Computed values

## one adsorbed Ag atom on a (0001)-oriented Co substrate compressed by 1.5% along both in-plane directions
RPBE results
nearest-neighbour distance to Co at the saddle point for the most facile hop: 2.60 Å
transition-state height above the clean surface's topmost atom, for the lowest-barrier hop: 2.25 Å
Bader charge at the saddle point for the most favorable hop: 0.01 e
absolute value of the Hirshfeld-projected spin moment on the adatom, easiest-hop TS: 0.00 μ_B